B20 MnSi (space group P213), neutral Si vacancy, 32-atom cell; r2SCAN meta-GGA; DOS within ~0.4 eV of EF: 0.435 states/eV per atom; spin polarization P close to the Fermi level: -25.51 %; total magnetic moment per cell: 36.15 Bohr magnetons; highest spin moment of any atom: 2.772 Bohr magnetons
Cu4InGaAl2O8 (space group P2/m); PBE+D3(BJ) (remark: doubtful: it includes the strain energy of another functional's geometry); ΔEf: -1.59 eV per atom
C14 Mg2Y (space group P63/mmc), (10-10) surface, 10.4 Å film; DFT (PBEsol); average nearest-neighbor distance: 3.091 Å; film thickness t from the outermost nuclear positions: 8.965 Å; minimum nearest-neighbour distance: 2.891 Å
InGaS2 (space group R3m), ultrathin sheet, 3 layers thick; HSE06@PBE (remark: doubtful); E_vac − E_CBM: 4.88 eV